| Crystal | Space group | Case | Theory | Result |
|---|---|---|---|---|
| MoNi7 | Fm-3m | neutral nickel-on-molybdenum antisite defect, 32 atoms per supercell | HSE06 | average DOS within approximately ±0.4 eV of the Fermi level 0.452 states/eV per atom; spin polarisation near the Fermi level -2.05 %; net μ_spin per cell 20.92 Bohr magnetons; largest single-site spin moment (m_max) 1.239 Bohr magnetons |
| Pt3S2Se3Te | Cm | - | BEEF-vdW | average DOS within approximately ±0.4 eV of the Fermi level 0.233 states/eV per atom |